{"formula": "freestanding (101)-oriented tetragonal HfO2 (P42/nmc) thin film with a thickness of 5 cation layers", "case": "indexed on a 3.6 × 3.6 × 5.2 Å cell, in-plane lattice relaxed, with areas as cut, bare", "xc": "r²SCAN+rVV10", "remark": "not checked against measurements; the film left that phase as it relaxed, and what it became depends on the search", "effective coordination number (ECoN) of cation layer 1, counted from the surface (average of the two surfaces)": 6.4, "effective coordination number (ECoN) of cation layer 2, counted from the surface (average of the two surfaces)": 6.7, "effective coordination number (ECoN) of cation layer 3, counted from the surface (average of the two surfaces)": 6.7}
{"formula": "freestanding (110)-oriented tetragonal Hf0.5Zr0.5O2 (P42/nmc) thin film with a thickness of 6 cation layers", "case": "indexed on a 3.6 × 3.6 × 5.2 Å cell, Hf and Zr in alternate planes, with 1 × (O replaced by 2 F) on each face per 26 Å² cell", "xc": "r²SCAN+rVV10", "remark": "not checked against measurements; it may have no barrier to the lower form; only metastable", "effective coordination number CN_eff for cation plane 1, starting from the termination with the higher vacuum level": 6.1, "effective coordination number CN_eff for cation plane 2, starting from the termination with the higher vacuum level": 6.9, "effective coordination number CN_eff for cation plane 3, starting from the termination with the higher vacuum level": 6.6, "effective coordination number CN_eff for cation plane 4, starting from the termination with the higher vacuum level": 6.7, "effective coordination number CN_eff for cation plane 5, starting from the termination with the higher vacuum level": 7.0, "effective coordination number CN_eff for cation plane 6, starting from the termination with the higher vacuum level": 6.1}